DFT results

## AgCuNiSn (space group R-3m), (10-10) surface, 6.3 Å film
LDA results
density of states N(E) averaged over approximately EF ± 0.2 eV: 0.549 states/eV per atom

## Co5W (space group P-62m), (10-10)-oriented surface, 3.8 Å thick film
HSE06 results
remark: doubtful: the cells may be in different spin or electronic states, so their differences needn't come from the stated change
density of states N(E) averaged over approximately EF ± 0.2 eV: 0.189 states/eV per atom
spin polarization around the Fermi energy: -17.03 %
maximum local spin moment: 2.285 μB

## AlLaSi2 (space group P-3m1)
r2SCAN results
density of states N(E) averaged over approximately EF ± 0.2 eV: 0.290 states/eV per atom

## C2TaZr (space group Pmmn), (010)-oriented surface, 4.6 Å thick film
BLYP results
density of states N(E) averaged over approximately EF ± 0.2 eV: 0.432 states/eV per atom